First-principles data

formula  symmetry  system  theory  remark  electron band mass [m_0]  experimental value
potassium peroxide  P6<sub>3</sub>/mmc  -  revPBE+D3  doubtful: it relaxed to a cell whose proportions differ from the given one's by over 8%  1.31  -
RbN3  R-3m  -  r²SCAN  -  0.94  -
3C-SiC  F-43m  -1.2% biaxial strain in the (001) plane  revTPSS  -  0.28  unstrained SiC (zincblende, F-43m): electron mass = 0.31 m_e
AlBAs2  P-4m2  +1% biaxial strain in the (001) plane  PBEsol  -  0.48  -